First-principles data

Si dangling-bond center (•Si≡N3) with its Si replaced by As near the interface between SiO2 and the underlying Si3N4, 2.0 Å from interface 1 on the amorphous Si3N4 side by HISS (remark: one site in one model; the glass itself may hold the carrier; the defect moves or rebonds away from this site; the same calculation in HSE06 missed its lab check) => 0/-2 CTL referenced to the VBM of amorphous Si3N4 4.48 eV